Q: What does r²SCAN give for the 119Sn Mössbauer resonance in PtZnSn (Pnma, #62)?
A: The Sn Mössbauer isomer shift with respect to CaSnO3 or SnO2 is 1.74 mm/s, the quadrupole splitting (QS) at the Sn site is 0.36 mm/s, the electric field gradient Vzz at Sn is -4.22 ×10²¹ V/m² and the Sn quadrupolar asymmetry parameter ηQ is 0.33.

Q: What does r2SCAN+rVV10 give for the 119Sn Mössbauer spectrum of K4SnBr6 (R-3c)?
A: The Sn Mössbauer isomer shift with respect to CaSnO3 or SnO2 is 4.23 mm/s, the quadrupole splitting (QS) at the Sn site is 0.05 mm/s, the electric field gradient Vzz at Sn is -0.66 ×10²¹ V/m² and the Sn quadrupolar asymmetry parameter ηQ is 0.00.

Task: estimate the r2SCAN+rVV10 result for the 119Sn Mössbauer resonance in Y6SnBi2Te3 (C2/m, #12).
Answer: Sn Mössbauer isomer shift with respect to CaSnO3 or SnO2 1.84 mm/s, quadrupole splitting (QS) at the Sn site -0.11 mm/s, electric field gradient Vzz at Sn 1.37 ×10²¹ V/m² and Sn quadrupolar asymmetry parameter ηQ 0.01

Task: estimate the r²SCAN result for the 119Sn Mössbauer resonance in YCu2Sn (P63/mmc, #194).
Answer: Sn Mössbauer isomer shift with respect to CaSnO3 or SnO2 1.55 mm/s, quadrupole splitting (QS) at the Sn site -0.21 mm/s, electric field gradient Vzz at Sn 2.59 ×10²¹ V/m² and Sn quadrupolar asymmetry parameter ηQ 0.00

Task: estimate the r²SCAN result for the 119Sn Mössbauer spectrum of Ba3YSn2O9 (P-3m1).
Answer: Sn Mössbauer isomer shift with respect to CaSnO3 or SnO2 0.08 mm/s, quadrupole splitting (QS) at the Sn site -0.12 mm/s, electric field gradient Vzz at Sn 1.43 ×10²¹ V/m² and Sn quadrupolar asymmetry parameter ηQ 0.00

Task: estimate the r²SCAN result for the 119Sn Mössbauer resonance in Au2PdSn (I-4m2, #119).
Answer: Sn Mössbauer isomer shift with respect to CaSnO3 or SnO2 1.91 mm/s, quadrupole splitting (QS) at the Sn site 0.11 mm/s, electric field gradient Vzz at Sn -1.32 ×10²¹ V/m² and Sn quadrupolar asymmetry parameter ηQ 0.00

Q: What does r2SCAN+rVV10 give for the 119Sn Mössbauer resonance in Ba3SnP4 (Pnma, #62)?
A: The Sn Mössbauer isomer shift with respect to CaSnO3 or SnO2 is 1.71 mm/s, the quadrupole splitting (QS) at the Sn site is -0.96 mm/s, the electric field gradient Vzz at Sn is 10.6 ×10²¹ V/m² and the Sn quadrupolar asymmetry parameter ηQ is 0.79.

Q: What does r²SCAN give for the 119Sn Mössbauer spectrum of Ca6SnO8 (Fm-3m)?
A: The Sn Mössbauer isomer shift with respect to CaSnO3 or SnO2 is 0.24 mm/s and the quadrupole splitting (QS) at the Sn site is 0.00 mm/s.

Task: estimate the r2SCAN+rVV10 result for the 119Sn Mössbauer resonance in stannous sulfate (P-1, #2).
Answer: Sn Mössbauer isomer shift with respect to CaSnO3 or SnO2 3.90 mm/s, quadrupole splitting (QS) at the Sn site 1.52 mm/s, electric field gradient Vzz at Sn -18.4 ×10²¹ V/m² and Sn quadrupolar asymmetry parameter ηQ 0.06

Q: What does r2SCAN+rVV10 give for the 119Sn Mössbauer spectrum of La5Sn2OSe (P4/mmm)?
A: The Sn Mössbauer isomer shift with respect to CaSnO3 or SnO2 is 1.83 mm/s, the quadrupole splitting (QS) at the Sn site is -0.07 mm/s, the electric field gradient Vzz at Sn is 0.84 ×10²¹ V/m² and the Sn quadrupolar asymmetry parameter ηQ is 0.00.

Task: estimate the r²SCAN result for the 119Sn Mössbauer resonance in Sr2MgSn (Fm-3m, #225).
Answer: Sn Mössbauer isomer shift with respect to CaSnO3 or SnO2 2.02 mm/s and quadrupole splitting (QS) at the Sn site 0.00 mm/s

Q: What does r²SCAN give for the 119Sn Mössbauer resonance in La2SnO2S3 (Pnma, #62)?
A: The Sn Mössbauer isomer shift with respect to CaSnO3 or SnO2 is 1.39 mm/s, the quadrupole splitting (QS) at the Sn site is 1.47 mm/s, the electric field gradient Vzz at Sn is -17.2 ×10²¹ V/m² and the Sn quadrupolar asymmetry parameter ηQ is 0.40.

Task: estimate the r²SCAN result for the 119Sn Mössbauer resonance in ordered Mg0.5Zn0.5Sn (P4/mmm, #123).
Answer: Sn Mössbauer isomer shift with respect to CaSnO3 or SnO2 2.58 mm/s, quadrupole splitting (QS) at the Sn site -0.76 mm/s, electric field gradient Vzz at Sn 8.97 ×10²¹ V/m² and Sn quadrupolar asymmetry parameter ηQ 0.41

Q: What does r²SCAN give for the 119Sn Mössbauer resonance in LaIr2SnSb (P4/nmm, #129)?
A: The Sn Mössbauer isomer shift with respect to CaSnO3 or SnO2 is 1.50 mm/s, the quadrupole splitting (QS) at the Sn site is 0.66 mm/s, the electric field gradient Vzz at Sn is -8.01 ×10²¹ V/m² and the Sn quadrupolar asymmetry parameter ηQ is 0.00.

Q: What does r2SCAN+rVV10 give for the 119Sn Mössbauer resonance in Rb2U2SnSe6 (C2/m, #12)?
A: The Sn Mössbauer isomer shift with respect to CaSnO3 or SnO2 is 3.88 mm/s, the quadrupole splitting (QS) at the Sn site is 0.17 mm/s, the electric field gradient Vzz at Sn is -2.01 ×10²¹ V/m² and the Sn quadrupolar asymmetry parameter ηQ is 0.34.

Task: estimate the r²SCAN result for the 119Sn Mössbauer spectrum of La2SnSi2 (Cmmm).
Answer: Sn Mössbauer isomer shift with respect to CaSnO3 or SnO2 2.28 mm/s, quadrupole splitting (QS) at the Sn site 2.17 mm/s, electric field gradient Vzz at Sn -23.5 ×10²¹ V/m² and Sn quadrupolar asymmetry parameter ηQ 0.85

Q: What does r²SCAN give for the 119Sn Mössbauer spectrum of Mg6Sn2Ge (P-3m1)?
A: The Sn Mössbauer isomer shift with respect to CaSnO3 or SnO2 is 1.71 mm/s, the quadrupole splitting (QS) at the Sn site is -0.20 mm/s, the electric field gradient Vzz at Sn is 2.47 ×10²¹ V/m² and the Sn quadrupolar asymmetry parameter ηQ is 0.00.

Q: What does r²SCAN give for the 119Sn Mössbauer resonance in Hf5NiSn3 (P63/mcm, #193)?
A: The Sn Mössbauer isomer shift with respect to CaSnO3 or SnO2 is 1.63 mm/s, the quadrupole splitting (QS) at the Sn site is -0.86 mm/s, the electric field gradient Vzz at Sn is 9.47 ×10²¹ V/m² and the Sn quadrupolar asymmetry parameter ηQ is 0.79.

Task: estimate the r²SCAN result for the 119Sn Mössbauer spectrum of PrRuSn (Pnma).
Answer: Sn Mössbauer isomer shift with respect to CaSnO3 or SnO2 1.70 mm/s, quadrupole splitting (QS) at the Sn site -0.93 mm/s, electric field gradient Vzz at Sn 10.4 ×10²¹ V/m² and Sn quadrupolar asymmetry parameter ηQ 0.70

Task: estimate the r²SCAN result for the 119Sn Mössbauer resonance in nickel stannate (R3c, #161).
Answer: Sn Mössbauer isomer shift with respect to CaSnO3 or SnO2 0.23 mm/s, quadrupole splitting (QS) at the Sn site -0.25 mm/s, electric field gradient Vzz at Sn 2.96 ×10²¹ V/m² and Sn quadrupolar asymmetry parameter ηQ 0.00

Q: What does r²SCAN give for the 119Sn Mössbauer resonance in Ti6Zn5Sn (Cmmm, #65)?
A: The Sn Mössbauer isomer shift with respect to CaSnO3 or SnO2 is 1.60 mm/s, the quadrupole splitting (QS) at the Sn site is 1.10 mm/s, the electric field gradient Vzz at Sn is -13.3 ×10²¹ V/m² and the Sn quadrupolar asymmetry parameter ηQ is 0.04.

Q: What does r²SCAN give for the 119Sn Mössbauer resonance in LiCaSnN (I4mm, #107)?
A: The Sn Mössbauer isomer shift with respect to CaSnO3 or SnO2 is 2.05 mm/s, the quadrupole splitting (QS) at the Sn site is 1.10 mm/s, the electric field gradient Vzz at Sn is -13.2 ×10²¹ V/m² and the Sn quadrupolar asymmetry parameter ηQ is 0.00.

Task: estimate the r²SCAN result for the 119Sn Mössbauer resonance in Ta4NbSn2 (R-3m, #166).
Answer: Sn Mössbauer isomer shift with respect to CaSnO3 or SnO2 1.45 mm/s, quadrupole splitting (QS) at the Sn site -0.13 mm/s, electric field gradient Vzz at Sn 1.51 ×10²¹ V/m² and Sn quadrupolar asymmetry parameter ηQ 0.00

Task: estimate the r²SCAN result for the 119Sn Mössbauer spectrum of CaAu7Ga2Sn2 (Cmmm).
Answer: Sn Mössbauer isomer shift with respect to CaSnO3 or SnO2 2.55 mm/s, quadrupole splitting (QS) at the Sn site -1.23 mm/s, electric field gradient Vzz at Sn 13.6 ×10²¹ V/m² and Sn quadrupolar asymmetry parameter ηQ 0.74